{"formula": "diamond cubic silicon", "case": "Au(Si)-O(i) associate, charge 0, spin 1/2, about Cs symmetry, nucleus: Au with 4 Si at 2.37 to 2.43 Å, part of the defect, 2.42 Å from the atom with the most spin", "xc": "r²SCAN on HSE06 geometries", "spin-up minus spin-down electron count in the atom's Voronoi cell [electrons]": 0.157}
{"formula": "4H-silicon carbide", "case": "N(C)-V(C) associate, 4H polytype, charge 0, spin 1/2, on the hexagonal site of C and the quasi-cubic site of C, about Cs symmetry, nucleus: Si with 4 C at 1.87 to 1.90 Å, 3.06 Å from the atom with the most spin, mean of 2 alike", "xc": "HSE06", "spin-up minus spin-down electron count in the atom's Voronoi cell [electrons]": 0.012, "atomic s spin population ρ_s (PAW sphere) [electrons]": 0.001, "l = 1 component of the spin population in the atom's PAW sphere [electrons]": 0.005, "d contribution to the site's PAW-sphere spin magnetisation [electrons]": 0.004}